GST (Ge2Sb2Te5) (Cm), (0 1 0) surface, 6.0 Å thin film by PBEsol → surface formation energy 0.2 J m-2
InB5Al2N8 (I-4m2) by HSE06@PBE → theoretical largest eigenvalue gap in the neighborhood of the Fermi level 4.513 eV, theoretical E_LUMO − E_HOMO 4.513 eV
ZnHgSeTe(11-20) (R3m), 8.6 Å thin film by PBEsol+D3 (remark: doubtful: it includes the strain energy of another functional's geometry) → surface formation energy 0.3 J m-2
TiMoS2Te2 (P-6m2) by LDA (remark: doubtful) → density of states within about 0.4 eV of the Fermi energy 0.578 states/eV per atom
Pb6S3SeTe2 (P2/m) by LDA (remark: doubtful: the gap is so narrow that the bands may be inverted) → CBM effective mass 0.13 m_e
Sb4Se3Te3(0 1 0) (C2/m), 6.2 Å thin film by PBE → electron affinity (EA) 4.8 eV
Hf5GeN8 (R-3m) by PET-OMat-S+D3(BJ) (machine-learned potential) → shear sound speed (polycrystalline) 2.724 km s⁻¹, θ_D from the mean sound velocity 390.7 K
In3Ga2As5 (Cm) by PET-OMAD-S (machine-learned potential) → Voigt–Reuss–Hill shear modulus 28.17 GPa, Young's modulus (Voigt–Reuss–Hill average) 72.40 GPa, isotropic Poisson ratio (VRH) 0.285, empirically predicted hardness H_V 4.253 GPa, polycrystalline longitudinal sound velocity 4.129 km s⁻¹, shear sound speed (polycrystalline) 2.264 km s⁻¹
manganese selenide (MnSe) (P6_3/mmc) by PBEsol (remark: not the ground state) → density of states within about 0.2 eV of the Fermi energy 0.747 states/eV per atom, avg. Fermi velocity v_F 3.901 10⁵ m/s, spin polarization ratio near the Fermi energy -4.83 %, largest on-site spin moment 3.653 μB
IrSi2(1 1 1) (Fm-3m), 16.4 Å thin film by vdW-DF-C09 (remark: doubtful: it includes the strain energy of another functional's geometry) → surface formation energy 1.5 J m-2
LaPdRuSn2(1 0 0) (I-4m2), 4.5 Å thin film by PBE → avg. NN distance r_NN 2.589 Å, slab thickness between the outermost nuclei 3.832 Å, shortest interatomic distance 2.491 Å
Sn2S3Te (P3m1), neutral Te-on-Sn antisite defect (Te_Sn) (next to 6 S), supercell of 24 atoms by LDA → density of states within about 0.4 eV of the Fermi energy 0.249 states/eV per atom
Heusler VMn2Al (Fm-3m), (110) surface, 6.2 Å film by r2SCAN+rVV10 (remark: doubtful) → electron work function 4.9 eV
SrHfSbBi (R3m) by PET-MAD-S 1.6 (machine-learned potential) → bulk modulus K 52 GPa
hcp hafnium(0001) (P6_3/mmc), 17.7 Å thin film by PBEsol → theoretical VBM–CBM gap 0.0 eV; vs expt.: bulk Hf (hcp, P63/mmc): band gap = 0 eV (a metal, no gap)
Y3InGa3AlN8 (Pm) by PET-MAD-S 1.6+D3(BJ) (machine-learned potential) → bulk modulus K 144 GPa
Hf3VSe8 (C2/m), sheet, 1 layer by PBE+rVV10L (remark: doubtful) → density of states within about 0.2 eV of the Fermi energy 0.492 states/eV per atom
Rb2CaSnCl6 (R3), neutral Cl-site vacancy (V_Cl) (site 1 of 2), supercell of 30 atoms by PBE → maximum host-atom displacement Δr_max 0.857 Å
In5GaTe3Se3 (Cm) by r2SCAN+D3(BJ) → atomic volume 32 A^3/atom
ZrSi2, (110) film, about 7 Å thick, with Ta for the outermost Zr by PBEsol → avg. NN distance r_NN 2.501 Å, vertical height h between the lowest and highest atoms 5.620 Å, distance from a substituted site to the nearest host atom in the film 2.495 Å
Sr2CaAsBr3 (P4/mmm) by LAK → atomic volume 34 A^3/atom
BiSb3Se2Te4 (Cm), neutral Te vacancy (site 3 of 4), 30-atom cell by optB88-vdW → theoretical largest eigenvalue gap in the neighborhood of the Fermi level 0.266 eV, theoretical E_LUMO − E_HOMO 0.266 eV
CsAg2Cl2I (P21/m) by PBEsol → CBM effective mass 0.41 m_e
ZnAl3C3 (R3m), Cd substituting for Zn, 14.3% Cd by PBE (remark: doubtful) → density of states within about 0.4 eV of the Fermi energy 0.389 states/eV per atom